Within HSE, the complex formed by a W-on-Hf substitution and a Si-on-Hf substitution in ordered Hf₀.₅Zr₀.₅O₂ (Pc, no. 7) (polar orthorhombic phase, Hf and Zr in alternate (001) planes, charge 0, spin 1, about C1 symmetry, nucleus: W with 7 O at 1.97 to 2.37 Å, part of the defect and with the most spin) (remark: transition-metal guests' couplings missed their lab check; the orbital term is left out, and may be large; the isotropic part lacks core polarization; in a test radical the isotropic part was over 25% off the all-electron value) is found to have an axial ¹⁸³W hyperfine coupling b (A∥ = a + 2b) of 10.7 MHz.